Computed values

Formula & Symmetry & System & Method & Mean electron mass [m_e] \\
\hline
ZnSnO$_{2}$ & P4mm & at a pressure of 6 GPa & PBE+D2 & 0.43 \\
YSc$_{6}$InN$_{8}$ & C2/m & +3% equibiaxial strain in (001) & PBEsol & 0.26 \\